HSE06@PBE run on HfSnO4 (P21/m), (010) surface, 5.2 Å film finished: theoretical lowest direct band-gap energy E_dir = 3.600 eV
AM05 run on (110) cubic InN surface, 8.9 Å film finished: theoretical lowest direct band-gap energy E_dir = 0.592 eV [experimental value: bulk InN (zincblende, F-43m): band gap = 0.61 eV (direct)]